Simulation summary

## BaSrLaBiO6 [Cm, monoclinic]
rMS-RPBEl results
remark: doubtful: it includes the strain energy of another functional's geometry
formation energy: -2.2 eV/atom

## ScCuSSe [C2/m, monoclinic]
DFT-LDA results
remark: doubtful: it includes the strain energy of another functional's geometry
formation energy: -1.3 eV/atom